Calculated properties

r2SCAN meta-GGA predicts that Al₂Ti (space group I4₁/amd, tetragonal) (+0.75% biaxial strain in the (001) plane) has an out-of-plane strain ε⊥ for the (001) orientation of -0.430 %.
DFT (PBEsol) predicts that BiPt₁₆Sb (space group C2/m, monoclinic) has a volume of 15.8 A^3/atom.
rMS-RPBEl gives NiLaSb (space group P6₃/mmc, hexagonal) an E_f of -0.90 eV atom⁻¹.
r²SCAN+D3(BJ) gives AlSCl (space group R3m) (-0.8% uniaxial strain along [11-20]) a 50th-percentile optical transition energy of 8.538 eV, a strain energy per atom of 0.452 meV per atom and a uniaxial stress (tension positive) of -0.714 GPa.
DFT (PBEsol) gives NiCo₄Rh₃ (space group Pmm2, orthorhombic) a DOS within ~0.2 eV of EF of 1.194 states/eV per atom, a spin polarisation of the electronic states near the Fermi level of -16.55 % and a maximum atom-resolved spin moment of 1.754 μB.
r2SCAN meta-GGA predicts that Zr₄BaO₉ (space group Pmmn, orthorhombic) (on the lattice of BaTi4O9) has a ⟨dNN⟩ of 2.025 Å and a mean distance between the zirconium site and the 6 closest atoms of 2.095 Å.
DFT-LDA predicts that potassium hexafluoroantimonate (space group Fm-3m, cubic) (remark: doubtful) has a reciprocal of the direction-averaged inverse hole effective mass of 8.789 m_0.
DFT (PBEsol) predicts that PbCo₂Mn (space group Fm-3m, cubic) (+1.5% uniaxial strain along [001]) has a volume of 13.6 A^3/atom.
SevenNet-l3i5 (machine-learned potential) gives AgHg₃ (space group Pmm2, orthorhombic) (remark: doubtful: it relaxed to a cell whose proportions differ from the given one's by over 8%) a volume of 24.2 A^3/atom.
r2SCAN meta-GGA predicts that Pd₄MgSr₂Sb₃ (space group P-4m2, tetragonal) (+3.6% biaxial strain in the (100) plane, other dimensions held) has a ⟨dNN⟩ of 2.873 Å, a distance from palladium to the closest atom in its first coordination shell of 2.719 Å and a d_max from Pd to its first coordination shell of 2.779 Å.
r2SCAN meta-GGA predicts that BeMgSi₂As₄ (space group I-4, tetragonal) (-2% biaxial strain in the (001) plane) has a reciprocal of the direction-averaged inverse hole effective mass of 0.273 m_0, a strain energy per atom of 6.349 meV per atom and an average in-plane stress (tensile positive) of -2.448 GPa.
r2SCAN meta-GGA predicts that PdSrPO₆ (space group P312, trigonal) has a theoretical density of 4.767 g cm⁻³, a ⟨dNN⟩ of 1.821 Å, a length of lattice vector a of 4.906 Å, a lattice constant c of 5.364 Å and a mean distance between the strontium site and the 6 closest atoms of 2.509 Å.
PET-OMat-S (machine-learned potential) predicts that nickeline (nickel arsenide) (-1.5% biaxial strain in the (10-10) plane) (remark: without LO-TO splitting) has a highest Γ-point phonon frequency of 291 cm⁻¹.
r²SCAN+rVV10 predicts that a 2D slab of SnSeTe (+3% biaxial strain in its plane) has a ⟨dNN⟩ of 2.843 Å, a vertical height h between the lowest and highest atoms of 9.762 Å, a distance from selenium to the closest atom in its first coordination shell of 2.797 Å and a d_max from Se to its first coordination shell of 2.797 Å.
HSE06 hybrid DFT gives Zn₄RuMn (space group Immm, orthorhombic) (remark: not the ground state) a magnetic moment per atom of 0.74 μB per atom.
DFT (PBEsol) predicts that Mn₄Ta₂GeSi (space group P4/mmm, tetragonal) has a DOS within ~0.2 eV of EF of 0.967 states/eV per atom and a maximum atom-resolved spin moment of 0.183 μB.